DFT (PBEsol) run on Al4Ni3CoMn8 [P-43m, #215], uniaxial strain ∥ [110]: +1.6% (remark: doubtful) finished: average DOS within approximately ±0.4 eV of the Fermi level = 0.844 states/eV per atom, spin polarization around the Fermi energy = -1.02 %, highest spin magnetic moment among all atomic sites = 2.626 Bohr magnetons, strain energy per atom = 1.144 meV per atom, uniaxial stress σ (positive in tension) = 2.396 GPa
DFT-LDA run on Fe3C [R-3c, #167], 120-degree spin ordering finished: average DOS within approximately ±0.2 eV of the Fermi level = 1.213 states/eV per atom, highest spin magnetic moment among all atomic sites = 1.363 Bohr magnetons, energy difference E − E(ferromagnetic start) = 80.52 meV per Fe atom
MACE-MPA-0 (machine-learned potential) run on TiMnCoGa [F-43m] (remark: without LO-TO splitting) finished: top zone-centre optical mode = 248 1/cm
HSE06 hybrid DFT run on Ca2CdPt4Ge3 [P-4m2] finished: E_f = -0.80 eV atom⁻¹